{"formula": "h-terbium manganite", "xc": "DFT-r2SCAN", "remark": "4f moments left out", "net magnetization per magnetic atom after relaxation of the spin directions [μ_B]": 0.00, "net magnetization μ₀M with unconstrained spin directions [T]": 0.00}